Within PBEsol, AlVO3 in Pm-3m is found to have a minimum optical phonon frequency ω_min at the Γ point (imaginary modes negative) of -275.3 cm⁻¹. InGa2P2Sb in P3m1 was studied in PBE, where its ΔHf equals -0.17 eV/atom. Ni₃PdSi₄ in Pmc2₁ was studied in SevenNet-l3i5 (machine-learned potential), where its cell volume per atom equals 13.0 Å³ per atom. VTiNb₂O₈ in Pmmm was studied in MACE-MPA-0 (machine-learned potential), where its minimum optical phonon frequency ω_min at the Γ point (imaginary modes negative) equals -112.2 cm⁻¹. B2 RhSc was studied in LDA, where its VRH shear modulus G equals 58.12 GPa, its E_VRH equals 156.2 GPa, its second-order elastic constant C11 equals 237.8 GPa, its second-order elastic constant C12 equals 131.0 GPa, its second-order elastic constant C44 equals 61.50 GPa and its VRH Poisson's ratio equals 0.344. V₄SrCs₂O₁₂ in P4/mmm (at 6 GPa) was studied in PBEsol, where its calculated lowest direct band-gap energy E_dir equals 2.671 eV. Within LDA, a nanosheet of tin(II) oxide (SnO) (+0.5% biaxial strain in its plane) (remark: without LO-TO splitting) is found to have a highest-frequency Γ mode without LO–TO splitting of 592 cm⁻¹. Within PBEsol, MgGeNAs in P3m1 is found to have a second-order elastic constant C13 of 26.70 GPa, a second-order elastic constant C33 of 130.1 GPa, a second-order elastic constant C44 of 16.08 GPa, a VRH Poisson's ratio of 0.293, a longitudinal wave speed cL in a polycrystal of 5.195 km s⁻¹ and a transverse wave speed cT in a polycrystalline solid of 2.811 km s⁻¹. Al₃Ga₂InN₆ in Cm (+3% uniaxial strain along [100]) was studied in PBEsol, where its cell volume per atom equals 11.6 Å³ per atom. In₅P₄As in R3m (-1.5% biaxial strain in the (0001) plane) was studied in MACE-MPA-0 (machine-learned potential), where its ΔE vs. the undeformed cell equals 4.974 meV per atom and its average in-plane stress (tensile positive) equals -1.981 GPa. Within vdW-DF-C09, Heusler TiNi2Ga in Fm-3m (on the lattice of TiNi2Al) is found to have a net spin moment of 0.00 μB/atom. Within r2SCAN, Ti₃NbSi₂Ge₂ in Pmm2 is found to have a maximum distance from Si to its first-shell neighbors of 2.970 Å. Ge2N2O in Cmc21 (+0.8% biaxial strain in the (001) plane) was studied in PBEsol (remark: doubtful), where its average nearest-neighbor distance equals 1.792 Å and its shortest Ge nearest-neighbour distance equals 1.769 Å. Within revPBE, a nanosheet of SnGeTe₂ (+2% biaxial strain in its plane) (remark: doubtful) is found to have an E_vac − E_CBM of 3.35 eV. A sheet of BiSbSeTe2 (+3% uniaxial strain along a shortest lattice vector, other dimensions held) was studied in PBEsol (remark: doubtful), where its reciprocal of the direction-averaged inverse hole effective mass equals 0.624 m₀. Within PBEsol+D3(BJ), a nanosheet of BiSbTe₃ is found to have a valence band maximum below the vacuum level of 4.98 eV.